m-HfO$_2$, nitrogen–hydrogen complex ($\mathrm{N_{O}}$–$\mathrm{H_{i}}$), 3-fold Hf-coordinated O site, mean distance 2.08 Å, total magnetic moment 1 μB for q = +3 and 0 μB for q = +2, metastable configuration for q = +2 by hybrid DFT (HSE06) (remark: one charge is never the lowest (negative U); it has rearranged away from the named sites; the pair isn't bound at some charges; such energies were too low in their lab check) → vertical luminescence energy for conduction-band electron capture, initial defect charge +3 2.46 eV, vertical optical ionization energy, electron to the conduction band, initial charge state +2 5.50 eV
monoclinic ZrO2 in P21/c, Hg on Zr's site, net spin 1 μB at charge -1 and 0 μB at charge -2 by HISS (remark: one charge is never the lowest (negative U); the host also self-traps holes; such values missed their lab check) → photon energy of vertical emission on hole capture at charge -2, if radiative 0.78 eV, vertical hole photoionization energy of the defect in charge state -1 2.96 eV
hexagonal La$_2$O$_3$ in No. 164, zinc incorporated on the lanthanum sublattice, net magnetization 3 μB (q = +2), 2 μB (q = +1) by DFT (r2SCAN) (remark: the same atoms are lower as another defect; the spin is unsure; one charge would lose its carrier to a band; such energies were too low in their lab check) → vertical luminescence energy for conduction-band electron capture, initial defect charge +2 3.60 eV
diamond cubic Si in Fd-3m, Al on Si's site next to a vacancy of Si, net spin 1 μB at charge 0 and 2 μB at charge -1 by DD-r2SCAN (remark: the spin is unsure; such values missed their lab check) → vertical luminescence energy for conduction-band electron capture, initial defect charge 0 0.72 eV, vertical optical ionization energy, electron to the conduction band, initial charge state -1 0.80 eV, photon energy of vertical emission on hole capture at charge -1, if radiative 0.35 eV, vertical hole photoionization energy of the defect in charge state 0 0.43 eV
Ge, mercury on a lattice site, net magnetization 1 μB (q = -1), 0 μB (q = -2) by hybrid DFT (HSE06) (remark: such energies were too low in their lab check) → vertical luminescence energy for conduction-band electron capture, initial defect charge -1 0.41 eV, vertical optical ionization energy, electron to the conduction band, initial charge state -2 0.51 eV, photon energy of vertical emission on hole capture at charge -2, if radiative 0.28 eV, vertical hole photoionization energy of the defect in charge state -1 0.38 eV
sinoite (Si$_2$N$_2$O), silicon-site vacancy, total magnetic moment 1 μB for q = -1 and 0 μB for q = -2, metastable configuration at q = -2 by HISS (remark: one charge is never the lowest (negative U); such values missed their lab check) → vertical luminescence energy for conduction-band electron capture, initial defect charge -1 3.09 eV, vertical optical ionization energy, electron to the conduction band, initial charge state -2 5.52 eV, photon energy of vertical emission on hole capture at charge -2, if radiative 1.91 eV, vertical hole photoionization energy of the defect in charge state -1 4.34 eV
α-quartz SiO2 in P3221, Hf on Si's site next to a vacancy of O, net spin 1 μB at charge +1 and 0 μB at charge 0 by hybrid DFT (HSE06) (remark: one charge is never the lowest (negative U); such energies were too low in their lab check) → vertical luminescence energy for conduction-band electron capture, initial defect charge +1 3.68 eV, vertical optical ionization energy, electron to the conduction band, initial charge state 0 6.71 eV, photon energy of vertical emission on hole capture at charge 0, if radiative 1.11 eV, vertical hole photoionization energy of the defect in charge state +1 4.14 eV
wurtzite GaN in P63mc, Si on Ga's site next to a vacancy of N, net spin 1 μB at charge +3 and 0 μB at charge +2, in a metastable form at charge +3 by hybrid DFT (HSE06) (remark: one charge is never the lowest (negative U); the pair isn't bound at some charges; such energies were too low in their lab check) → vertical luminescence energy for conduction-band electron capture, initial defect charge +3 2.16 eV, vertical hole photoionization energy of the defect in charge state +3 1.06 eV